Simulation summary

Compound, Symmetry, System, Theory, Remark, Core-level Zn 2p binding-energy shift (relative to the perfect crystal) [eV]
InGaZnO4, P2/m, "Ga on Zn's site next to Zn on Ga's site, Ga and Zn ordered in rows, charge 0, atom: Zn with 5 O at 1.97 to 2.44 Å, part of the defect", HSE06 ΔSCF on r2SCAN geometries, "such values missed their lab check, which had only other elements", -0.05